Calculated properties

| Compound | Space group | Case | Theory | Remark | Result |
|---|---|---|---|---|---|
| clean Mo(110) surface | - | Mo(CO)6 adsorbed on a full inhibitor layer of isopropanol (bound by iPrOH → C3H7O* + ½ H2; 3.9 per nm²), cell footprint 1.54 nm², gas pressure set to 10 Pa | transition-state theory on r2SCAN+rVV10 | not checked against measurements; with estimated vibrations | log10 of the equilibrium fractional coverage by the intact molecule, ignoring reactions (250 °C) -9.9 |
| solid Co2(C8H12O)(CO)6 (C8H12O has SMILES C#CC1(O)CCCCC1) | - | molecular crystal, SG P1̄, 4 f.u./primitive cell | r2SCAN+rVV10//rev-vdW-DF2 | the same calculation in rev-vdW-DF2 missed its lab check on differences between like compounds | static sublimation energy (no vibrations) 126.1 kJ/mol; sublimation enthalpy at 298 K (estimated as the static energy minus 2RT) 121.1 kJ/mol |
| Σ43 (761)[-111] symmetric tilt grain boundary in fcc Al | - | - | RPBE | the same calculation in r2SCAN missed its lab check | grain boundary energy 0.375 J/m² |
| a single Ru adatom on Cu(111) under 3% of biaxial tension | - | - | r2SCAN+rVV10 | this method missed its lab check on metal adatoms | adsorption energy from the free atom (negative if bound) -3.450 eV |
| the gas-phase reaction BiEt3 + H2O → BiEt2(OH) + C2H6 | - | - | CCSD(T)//PBE0-D3(BJ) | not checked against measurements; the barrier from the reactants' complex may be much higher | activation enthalpy at 298 K (one step, from separated reactants) 169.1 kJ/mol |
| aqueous reaction HF + H10OSi5 (SMILES O[SiH]1[SiH2][SiH2][SiH2][SiH2]1) → SiHF(OH)(SiH2SiH2SiH2SiH3) | - | un-ionized molecules at 1 M in pure water, without explicit solvation | ωB97M-V/SMD//B3LYP-D4 | checked against only a few measurements; the continuum hydrates HF too weakly | Gibbs energy of reaction at 25 °C -123.9 kJ/mol; electronic energy of reaction -157.0 kJ/mol |
| amorphous SiO2 with 4.1 OH per nm² | - | band of the Hf-N stretch of N bonded to two C and Hf (mixed with the skeletal bend at N bonded to two C and Hf; one mode per cell) at the reacting site after the step O-H* + O-Hf(C5H5)(NMe2)2* → (O)2Hf(C5H5)(NMe2)* + HNMe2 (earlier: HfCp(NMe2)3 binds at O-H and loses NMe2 as HNMe2), 1.5 nm² cell | rev-vdW-DF2 | such values missed their lab check in r2SCAN+rVV10; one small patch, and a learned potential made the glass; the product may have lower forms; less sure, as it couples to atoms that were held | harmonic wavenumber 502 cm-1 |
| gas-phase reaction HfCl3(NEt2) → HfCl3 + NEt2 | - | - | r2SCAN-D4//PBE0-D3(BJ) | not checked against measurements | bond dissociation enthalpy at 298 K 379.5 kJ/mol |
| amorphous indium-zinc oxide (1:3 In:Zn) | - | O atom (bonded to 4 Zn; 3.02 Å from the defect) at an O vacancy (charge +2; the missing O was bonded to 4 Zn; nearest metals Zn at 2.4 Å, Zn at 2.5 Å, Zn at 2.5 Å, Zn at 2.6 Å and Zn at 2.8 Å) | r2SCAN meta-GGA | such values missed their lab check; a learned potential made the glass | quadrupole coupling C_Q of ¹⁷O 1.03 MHz; field-gradient asymmetry η 0.42 |
| isolated Ir atom on suspended defect-free single-layer 2H-MoS₂, strained 4% biaxially in tension | - | where the atom settles on the sheet | r2SCAN+rVV10 | this method missed its lab check | distance from the sheet's mid-plane 2.59 Å |
| TiAl₃ (titanium trialuminide) | I4/mmm, tetragonal | substitutional Pt impurity at the Ti site | r2SCAN meta-GGA | - | Bader charge of Pt -2.85 e; magnetic moment of Pt 0.0 μB; relaxation volume -3.0 Å³; shortest Pt-Al distance 2.67 Å |
| Si_Ga defect in a free-standing GaSe monolayer | - | - | HSE06 hybrid DFT | not checked against measurements | formation energy when neutral (from diamond-structure Si and solid Ga) 2.21 eV |